{"compound": "CuBSe2", "space_group": "P-4m2", "system": "temperature: 300, carriers: holes, doping: 19", "method": "DFT-r2SCAN", "AMSET input static dielectric constant ε0": 11.5, "effective polar phonon energy [meV]": 48, "P-wave modulus (AMSET input) [GPa]": 164}
{"compound": "AgAlTe2", "space_group": "P-4m2", "system": "temperature: 300, carriers: holes, doping: 19", "method": "phonons at Γ and the response to a field (r2SCAN+rVV10)", "AMSET input static dielectric constant ε0": 9.4, "effective polar phonon energy [meV]": 31}
{"compound": "Dy2O2Te", "space_group": "I4/mmm", "method": "phonons at Γ and the response to a field (PBEsol)", "AMSET input static dielectric constant ε0": 21.7, "effective polar phonon energy [meV]": 28}
{"compound": "GeSb2I2", "space_group": "R-3m", "system": "temperature: 300, bands: hse06, carriers: holes, doping: 19", "method": "phonons at Γ and the response to a field (r2SCAN+rVV10)", "AMSET input static dielectric constant ε0": 27.6, "effective polar phonon energy [meV]": 14}
{"compound": "Rb2CaBiI", "space_group": "P4/nmm", "system": "temperature: 300, bands: hse06, carriers: electrons, doping: 19", "method": "phonons at Γ and the response to a field (r2SCAN)", "AMSET input static dielectric constant ε0": 8.5, "effective polar phonon energy [meV]": 10}
{"compound": "Sm2O2S", "space_group": "P-3m1", "system": "temperature: 300, carriers: holes, doping: 19", "method": "phonons at Γ and the response to a field (PBEsol)", "AMSET input static dielectric constant ε0": 13.8, "effective polar phonon energy [meV]": 54}
{"compound": "CuBr-IV", "space_group": "P4/nmm", "system": "temperature: 300, bands: hse06, carriers: holes, doping: 19", "method": "phonons at Γ and the response to a field (r2SCAN+rVV10)", "AMSET input static dielectric constant ε0": 9.4, "effective polar phonon energy [meV]": 15}
{"compound": "Bi2GeTe4", "space_group": "R-3m", "system": "temperature: 600, bands: hse06, carriers: holes, doping: 19", "method": "phonons at Γ and the response to a field (r2SCAN+rVV10)", "AMSET input static dielectric constant ε0": 420.5, "effective polar phonon energy [meV]": 16}
{"compound": "ZnBe4Se5", "space_group": "Imm2", "system": "temperature: 300, bands: hse06, carriers: holes, doping: 19", "method": "phonons at Γ and the response to a field (r2SCAN)", "AMSET input static dielectric constant ε0": 8.0, "effective polar phonon energy [meV]": 51}
{"compound": "Ga2Al4O9", "space_group": "P-3c1", "system": "temperature: 300, bands: hse06, carriers: holes, doping: 19", "method": "phonons at Γ and the response to a field (r2SCAN)", "AMSET input static dielectric constant ε0": 11.3, "effective polar phonon energy [meV]": 90}
{"compound": "GeP2", "space_group": "Pbam", "system": "temperature: 300, bands: hse06, carriers: holes, doping: 19", "method": "phonons at Γ and the response to a field (r2SCAN)", "AMSET input static dielectric constant ε0": 9.3, "effective polar phonon energy [meV]": 35}
{"compound": "KLiS", "space_group": "P4/nmm", "method": "phonons at Γ and the response to a field (r2SCAN)", "AMSET input static dielectric constant ε0": 7.7, "effective polar phonon energy [meV]": 36}
{"compound": "Li6BeO4", "space_group": "Fd-3m", "system": "temperature: 300, bands: hse06, carriers: holes, doping: 19", "method": "phonons at Γ and the response to a field (r2SCAN)", "AMSET input static dielectric constant ε0": 6.6, "effective polar phonon energy [meV]": 97}
{"compound": "3R-ZrCl2", "space_group": "R3m", "system": "temperature: 600, carriers: holes, doping: 20", "method": "phonons at Γ and the response to a field (r2SCAN+rVV10)", "AMSET input static dielectric constant ε0": 9.2, "effective polar phonon energy [meV]": 39}
{"compound": "LuCuCd2Se4", "space_group": "P3m1", "system": "temperature: 300, carriers: electrons, doping: 19", "method": "phonons at Γ and the response to a field (r2SCAN+rVV10)", "AMSET input static dielectric constant ε0": 12.4, "effective polar phonon energy [meV]": 23}
{"compound": "β-Si3N4", "space_group": "P63/m", "system": "temperature: 300, bands: hse06, carriers: electrons, doping: 19", "method": "phonons at Γ and the response to a field (r2SCAN)", "AMSET input static dielectric constant ε0": 7.7, "effective polar phonon energy [meV]": 104}